First-principles data

formula & symmetry & system & theory & remark & result \\
\hline
tetragonal scheelite BiVO$_{4}$ & I4$_{1}$/a & substitutional chromium on the vanadium site (Cr$_\text{V}$), 1-in-4 replacement & GGA-PBEsol & doubtful: the cell isn't fully relaxed & net spin magnetisation per cell 1 μ_B; max. atomic spin moment m$_{s}$ 0.720 μ_B \\
SnI2 & C2/m & S substituting for I (site 2 of 3), 1 in 18 & HISS & - & net spin magnetisation per cell 1 μ_B; max. atomic spin moment m$_{s}$ 0.162 μ_B \\
monoclinic RbCrCl$_{3}$ & C2/c & substitutional iron on the chromium site (FeCr) (site 2 of 2), 1-in-8 replacement & GGA-PBEsol & not the ground state; doubtful: the moment doesn't fit the electron count, so bands are partly filled on this k-mesh & net spin magnetisation per cell 31.09 μ_B; max. atomic spin moment m$_{s}$ 3.466 μ_B \\
cubic VWMoMn & F$\bar{4}$3m & substitutional antimony on the vanadium site (Sb$_\text{V}$), 1-in-8 replacement & WC & doubtful: the moment doesn't fit the electron count, so bands are partly filled on this k-mesh & net spin magnetisation per cell 2.155 μ_B; max. atomic spin moment m$_{s}$ 0.694 μ_B \\
double perovskite Sr$_{2}$CaMoO$_{6}$ & - & substitutional tantalum on the molybdenum site (TaMo), 1-in-4 replacement & vdW-DF2 & - & net spin magnetisation per cell 1 μ_B; max. atomic spin moment m$_{s}$ 0.178 μ_B \\
M'-YTaO$_{4}$ & P2/c & substitutional cadmium on the yttrium site (CdY), 1-in-4 replacement & DFT-LDA & - & net spin magnetisation per cell 0.967 μ_B; max. atomic spin moment m$_{s}$ 0.131 μ_B \\
monoclinic Zr$_{3}$Cr$_{2}$N$_{5}$ & C2/m & neutral missing zirconium atom (VZr) (site 1 of 2), 30-atom simulation cell & HISS & - & net spin magnetisation per cell 13.01 μ_B; max. atomic spin moment m$_{s}$ 2.584 μ_B \\
trigonal K$_{3}$Ta$_{2}$FeO$_{9}$ & P$\bar{3}$m1 & neutral missing tantalum atom (VTa), 30-atom simulation cell & r²SCAN & doubtful & net spin magnetisation per cell 11 μ_B \\